Computed values

Within HSE06, the Zr_Si–Zr_Si complex in alpha-quartz SiO2 [P3_221] (charge -1, spin 1/2, about C1 symmetry, nucleus: O with 1 Si at 1.59 Å and 1 Zr at 1.97 Å, 4.64 Å from the atom with the most spin) (remark: a lower, rearranged state exists) is found to have an isotropic part of the ¹⁷O hyperfine tensor of -14.8 MHz, an anisotropic ¹⁷O hyperfine coupling constant b (A∥ = a + 2b) of -3.16 MHz, an oxygen-17 quadrupole coupling constant (QCC) of -2.79 MHz, an EFG asymmetry (Vxx − Vyy)/Vzz of 0.10, a N↑ − N↓ in the atom's Voronoi cell of 0.020 electrons and a s-orbital spin population in the atom's PAW sphere of 0.002 electrons.

Within HSE06, Sc on Hf's site in monoclinic HfO2 [P21/c] (charge +1, spin 1, about C1 symmetry, nucleus: O with 3 Hf at 2.04 to 2.21 Å, 2.64 Å from the atom with the most spin) (remark: a lower, rearranged state exists) is found to have an isotropic part of the ¹⁷O hyperfine tensor of -7.59 MHz, an anisotropic ¹⁷O hyperfine coupling constant b (A∥ = a + 2b) of -6.50 MHz, an oxygen-17 quadrupole coupling constant (QCC) of -1.66 MHz, an EFG asymmetry (Vxx − Vyy)/Vzz of 0.78, a N↑ − N↓ in the atom's Voronoi cell of 0.077 electrons and a s-orbital spin population in the atom's PAW sphere of 0.002 electrons.